DFT results

Within BEEF-vdW + harmonic transition-state theory on rescaled rev-vdW-DF2 geometries and vibrations, hydrogen ingress at the Co/Si-terminated (110) face of CoSi₂ (1.2 H atoms/nm², from its most stable site on the surface to that up to 2.15 Å deep, no tunneling) (remark: not checked against measurements) is found to have a decimal logarithm of the rate constant k in reciprocal seconds at 200 °C of 1.6, a decimal logarithm of the rate constant k in reciprocal seconds at 300 °C of 3.7 and a decimal logarithm of the rate constant k in reciprocal seconds at 400 °C of 5.1.
outward migration of atomic carbon at the aluminum-terminated (100) surface of RuAl (1.4 C atoms/nm², from its most stable site up to 2.15 Å deep to that on the surface) was studied in RPBE + harmonic transition-state theory on rescaled rev-vdW-DF2 geometries and vibrations (remark: not checked against measurements), where its decimal logarithm of the rate constant k in reciprocal seconds at 200 °C equals 3.3, its decimal logarithm of the rate constant k in reciprocal seconds at 300 °C equals 5.0 and its decimal logarithm of the rate constant k in reciprocal seconds at 400 °C equals 6.3.
outward N diffusion at Rh(100) (1.7 N atoms/nm², from its most stable site 2.15 to 4.3 Å deep to that up to 2.15 Å deep) was studied in RPBE + harmonic transition-state theory on rescaled rev-vdW-DF2 geometries and vibrations, where its decimal logarithm of the rate constant k in reciprocal seconds at 200 °C equals -0.6, its decimal logarithm of the rate constant k in reciprocal seconds at 300 °C equals 1.7 and its decimal logarithm of the rate constant k in reciprocal seconds at 400 °C equals 3.4.
The reaction Si-H + NH3 → Si-NH2 + H2 of one molecule with one Si-H bond in a-SiC:H (42 at.% H, Si₄₀C₄₄H₆₀) (at one 1.49 Å bond picked for a low transition state, with the attacked Si bonded to 1 H and 3 C, and the leaving H to 1 Si) was studied in transition-state theory on r2SCAN+rVV10 (remark: not checked against measurements; the glass is a bond-switching model; may be several orders of magnitude too high; the highest of 2 saddles; rough, as the saddle's unstable mode wasn't resolved; no tunnelling or back reaction), where its log₁₀ k (k in s⁻¹, from the reactant complex, 25 °C) equals -13.0 and its log₁₀ k_eff (effective rate per bond in s⁻¹, equilibrium with 1 bar gas, 25 °C) equals -13.9.
Within rev-vdW-DF2 + harmonic transition-state theory, outward diffusion of O at the Ru(0001) surface (1.7 O atoms/nm², from its most stable site 2.15 to 4.3 Å deep to that up to 2.15 Å deep) is found to have a decimal logarithm of the rate constant k in reciprocal seconds at 200 °C of -7.8, a decimal logarithm of the rate constant k in reciprocal seconds at 300 °C of -4.1 and a decimal logarithm of the rate constant k in reciprocal seconds at 400 °C of -1.5.
the gas-phase reaction Ti(N(CH3)2)3Cp → Ti(CH3NCH2)(N(CH3)2)Cp + HN(CH3)2 was studied in transition-state theory on CCSD(T)//PBE0-D3(BJ) with Lindemann falloff (remark: the same calculation in ωB97M-V missed its lab check on main-group rates; the saddle lies below the separated products), where its common logarithm of the gas-phase rate coefficient in s⁻¹ at 300 °C, N₂ pressure 100 Pa equals 1.0.
Within RPBE + harmonic transition-state theory on rescaled rev-vdW-DF2 geometries and vibrations, inward diffusion of O at the Ru/Si-terminated CsCl-type RuSi(110) surface (1.4 O atoms/nm², from its most stable site on the surface to that up to 2.15 Å deep) (remark: not checked against measurements) is found to have a decimal logarithm of the rate constant k in reciprocal seconds at 200 °C of -23.7, a decimal logarithm of the rate constant k in reciprocal seconds at 300 °C of -17.4 and a decimal logarithm of the rate constant k in reciprocal seconds at 400 °C of -12.9.
outward diffusion of O at the ferromagnetic Ni(111) surface (2.1 O atoms/nm², from its most stable site 2.15 to 4.3 Å deep to that up to 2.15 Å deep) was studied in rev-vdW-DF2 + harmonic transition-state theory, where its decimal logarithm of the rate constant k in reciprocal seconds at 200 °C equals -0.6, its decimal logarithm of the rate constant k in reciprocal seconds at 300 °C equals 1.7 and its decimal logarithm of the rate constant k in reciprocal seconds at 400 °C equals 3.4.
outward N diffusion at Ir(111) (1.7 N atoms/nm², from its most stable site 2.15 to 4.3 Å deep to that up to 2.15 Å deep) was studied in RPBE + harmonic transition-state theory on rescaled rev-vdW-DF2 geometries and vibrations, where its decimal logarithm of the rate constant k in reciprocal seconds at 200 °C equals -10.6, its decimal logarithm of the rate constant k in reciprocal seconds at 300 °C equals -6.5 and its decimal logarithm of the rate constant k in reciprocal seconds at 400 °C equals -3.6.
oxygen ingress at the Al/Co-terminated (110) face of CoAl (the most weakly bound atom of an adsorbed layer of 10.3 O atoms/nm² (7 per cell), with the others left on the surface, from its most stable site on the surface to that up to 2.15 Å deep) was studied in BEEF-vdW + harmonic transition-state theory on rescaled rev-vdW-DF2 geometries and vibrations (remark: not checked against measurements; magnetic, but relaxed without spin), where its decimal logarithm of the rate constant k in reciprocal seconds at 200 °C equals -2.2, its decimal logarithm of the rate constant k in reciprocal seconds at 300 °C equals 0.4 and its decimal logarithm of the rate constant k in reciprocal seconds at 400 °C equals 2.3.
The reaction Si-O + H2O → Si-OH + H-O of one molecule with one Si-O bond in amorphous organosilicate dielectric (SiCOH) containing one -CH3 group per silicon atom (simulated as Si₂₂C₂₂O₃₃H₆₆) (at one 1.65 Å bond picked for a low transition state and for a low product, with the attacked Si bonded to 3 O and 1 C, and the leaving O to 2 Si at an angle of 128° to the bond) was studied in transition-state theory on r2SCAN+rVV10 (remark: not checked against measurements; the glass is a bond-switching model; may be several orders of magnitude too high; no tunnelling or back reaction), where its log₁₀ k (k in s⁻¹, from the reactant complex, 25 °C) equals -11.1 and its log₁₀ k_eff (effective rate per bond in s⁻¹, equilibrium with 1 bar gas, 25 °C) equals -11.8.
Within RPBE + harmonic transition-state theory on rescaled rev-vdW-DF2 geometries and vibrations, outward C diffusion at Nb(110) (1.6 C atoms/nm², from its most stable site up to 2.15 Å deep to that on the surface) is found to have a decimal logarithm of the rate constant k in reciprocal seconds at 200 °C of 1.4, a decimal logarithm of the rate constant k in reciprocal seconds at 300 °C of 3.4 and a decimal logarithm of the rate constant k in reciprocal seconds at 400 °C of 4.9.
the gas-phase reaction CH3CH(OH)CH2NCH2 → CH3CHCHNCH2 + H2O was studied in transition-state theory on ωB97M-V//PBE0-D3(BJ) with Lindemann falloff (remark: this method missed its lab check on main-group rates), where its common logarithm of the gas-phase rate coefficient in s⁻¹ at 300 °C, N₂ pressure 100 Pa equals -10.2.
Within r2SCAN+rVV10 + harmonic transition-state theory on rescaled rev-vdW-DF2 geometries and vibrations, F diffusion from a deeper to a shallower site at Al/Sc-terminated Al₃Sc(111) (1.1 F atoms/nm², from its most stable site up to 2.15 Å deep to that on the surface) (remark: not checked against measurements) is found to have a decimal logarithm of the rate constant k in reciprocal seconds at 200 °C of 11.4, a decimal logarithm of the rate constant k in reciprocal seconds at 300 °C of 11.6 and a decimal logarithm of the rate constant k in reciprocal seconds at 400 °C of 11.7.
the gas-phase reaction Al(CH3O)I2 → AlHI2 + HCHO was studied in transition-state theory on ωB97M-V//PBE0-D3(BJ) with Lindemann falloff (remark: this method missed its lab check on main-group rates; the saddle lies below the separated products), where its common logarithm of the gas-phase rate coefficient in s⁻¹ at 300 °C, N₂ pressure 100 Pa equals -3.9.
The reaction Si-O + HF → Si-F + H-O of one molecule with one Si-O bond in amorphous SiO_x (x = 1.75) in a supercell of composition Si₄₀O₇₀ (at one 1.63 Å bond picked for a low product, with the attacked Si bonded to 4 O, and the leaving O to 2 Si at an angle of 139° to the bond) was studied in transition-state theory on r2SCAN+rVV10 (remark: not checked against measurements; the glass is a bond-switching model; may be several orders of magnitude too high; no tunnelling or back reaction), where its log₁₀ k (k in s⁻¹, from the reactant complex, 25 °C) equals -7.3 and its log₁₀ k_eff (effective rate per bond in s⁻¹, equilibrium with 1 bar gas, 25 °C) equals -7.4.
fluorine ingress at the Al/Rh-terminated (110) face of RhAl (1.3 F atoms/nm², from its most stable site on the surface to that 2.15 to 4.3 Å deep) was studied in r2SCAN+rVV10 + harmonic transition-state theory on rescaled rev-vdW-DF2 geometries and vibrations (remark: not checked against measurements; has an imaginary mode, so a lower structure may lie near), where its decimal logarithm of the rate constant k in reciprocal seconds at 200 °C equals -43.5, its decimal logarithm of the rate constant k in reciprocal seconds at 300 °C equals -33.9 and its decimal logarithm of the rate constant k in reciprocal seconds at 400 °C equals -27.2.
F in-diffusion at Si-terminated C54 TiSi₂(111) (axes a < b < c, 1.5 F atoms/nm², from its most stable site on the surface to that up to 2.15 Å deep) was studied in BEEF-vdW + harmonic transition-state theory on rescaled rev-vdW-DF2 geometries and vibrations (remark: not checked against measurements; the clean surface is partly reconstructed), where its decimal logarithm of the rate constant k in reciprocal seconds at 200 °C equals -23.3, its decimal logarithm of the rate constant k in reciprocal seconds at 300 °C equals -17.2 and its decimal logarithm of the rate constant k in reciprocal seconds at 400 °C equals -12.8.
Within RPBE + harmonic transition-state theory on rescaled rev-vdW-DF2 geometries and vibrations, H outdiffusion at θ-CuAl₂(001) (Al termination) (the most weakly bound atom of an adsorbed layer of 9.6 H atoms/nm² (7 per cell), with the others left on the surface, from its most stable site up to 2.15 Å deep to that on the surface, no tunneling) (remark: not checked against measurements; the saddle leads to a state with another adatom moved) is found to have a decimal logarithm of the rate constant k in reciprocal seconds at 200 °C of 10.1, a decimal logarithm of the rate constant k in reciprocal seconds at 300 °C of 10.7 and a decimal logarithm of the rate constant k in reciprocal seconds at 400 °C of 11.1.
Within transition-state theory on CCSD(T)//PBE0-D3(BJ) with Lindemann falloff, the gas-phase reaction Al(N(CH3)2)2(dmap) → AlH(N(CH3)2)(dmap) + CH3NCH2 (dmap: 1-dimethylamino-2-propoxide) (remark: the same calculation in ωB97M-V missed its lab check on main-group rates) is found to have a common logarithm of the gas-phase rate coefficient in s⁻¹ at 300 °C, N₂ pressure 100 Pa of -7.0.
Within transition-state theory on r2SCAN-D4//PBE0-D3(BJ) with Lindemann falloff, the gas-phase reaction CH2CHOH → CH2CO + H2 (remark: the same calculation in ωB97M-V missed its lab check on main-group rates) is found to have a common logarithm of the gas-phase rate coefficient in s⁻¹ at 300 °C, N₂ pressure 100 Pa of -16.5.
Within transition-state theory on r2SCAN+rVV10, the reaction Si-N + NH3 → Si-NH2 + H-N of one molecule with one Si-N bond in hydrogenated amorphous silicon nitride (a-SiN:H, 20 at.% H, Si₄₄N₆₂H₂₆ supercell) (at one 1.79 Å bond picked for a low transition state and for a low product, with the attacked Si bonded to 1 H and 3 N, and the leaving N to 1 H and 2 Si at angles of 109° and 136° to the bond) (remark: not checked against measurements; the glass is a bond-switching model; may be several orders of magnitude too high; no tunnelling or back reaction) is found to have a log₁₀ k (k in s⁻¹, from the reactant complex, 25 °C) of 2.3.
the gas-phase reaction Al(CH3)BrCl → AlBr + CH3Cl was studied in transition-state theory on ωB97M-V//PBE0-D3(BJ) with Lindemann falloff (remark: this method missed its lab check on main-group rates; the program warned about an electronic state), where its common logarithm of the gas-phase rate coefficient in s⁻¹ at 300 °C, N₂ pressure 100 Pa equals -25.8.
Within transition-state theory on PBE0-D3(BJ)//ωB97M-V with Lindemann falloff, the gas-phase reaction cyclo[CH(CH2CH3)CH2CH2CH2CH2CH2] → cyclo[C(CH2CH3)CH2CH2CH2CH2CH] + H2 (remark: the same calculation in ωB97M-V missed its lab check on main-group rates) is found to have a common logarithm of the gas-phase rate coefficient in s⁻¹ at 300 °C, N₂ pressure 100 Pa of -25.6.